Calculated properties

[PBEsol ΔSCF on r2SCAN+rVV10 geometries] dried amorphous SiO2, with strained, exposed Si and 1.4 free OH per nm², C atom (bonded to 4 C) of intact adsorbed tBuCOOH, coverage 0.69 per nm² (remark: not checked against measurements; one small patch, and a learned potential made the glass; the surface is metastable, as it has a lower form; at best metastable, as a reacted form is lower): core-level C 1s binding-energy shift (relative to C bonded to 4 C in gaseous tBuCOOH) = 0.67 eV